Simulation summary

crystal & system & functional & remark & fractional surface area of the (210) facets [%] \\
\hline
Wulff shape of antipolar orthorhombic (Pbca) ZrO2 & long axis a, with water at a chemical potential of -1.0 eV from a free molecule's energy at 0 K, built from the faces (001), (010), (011), (100), (201), (210), (211) & r²SCAN+rVV10 & not checked against measurements & 28 \\